First-principles data

Si, selenium substitutional complexed with a selenium substitutional, charge 0, atom: Si with 3 Si at 2.32 to 2.34 Å and 1 Se at 2.41 Å, 2.4 Å from the defect by PBEsol ΔSCF on r²SCAN geometries (remark: such values missed their lab check; one k-point can split like atoms by about 0.3 eV; the frozen core may make Si's shifts 10 to 20% too large; less sure, as charge may have moved towards the hole) -> Si 2p core-level shift relative to the perfect crystal 0.32 eV
SiO2 on Si(001) under 1.5% biaxial tension, Si atom (bonded to 1 O at 1.68 Å and 3 Si at 2.33 to 2.40 Å; 2.0 Å into the Si from the interface) in a stack by r²SCAN ΔSCF on HSE06 geometries (remark: atoms' shifts narrowly missed their lab check; one small model of the interface; the frozen core made Si's shifts 12% too large in test molecules) -> ΔBE(Si 2p) vs. the mean in the Si interior 0.73 eV
4H-SiC(112̄0)/SiO₂ interface structure, Si atom (bonded to 1 O at 1.67 Å and 3 C at 1.81 to 1.92 Å; 1.8 Å from the defect's centre; 0.8 Å into the 4H-SiC from the interface) at a C dangling bond (backed by three Si) (charge -1; 0.8 Å into the 4H-SiC from the interface) in a stack by HSE06 ΔSCF (remark: atoms' shifts narrowly missed their lab check; one small model of the interface; the frozen core made Si's shifts 12% too large in test molecules) -> Si 2p core-level shift relative to the same atom in the defect-free structure -1.03 eV